Simulation summary

Crystal, Symmetry, Theory, Remark, ΔE_mix vs. P-3m1 Zn2SeCl2 and P-3m1 Zn2TeCl2 [meV atom⁻¹]
Zn4TeSeCl4, C2/m, r2SCAN+D3(BJ), doubtful: the cell and its end members may not have kept one structure, 15.59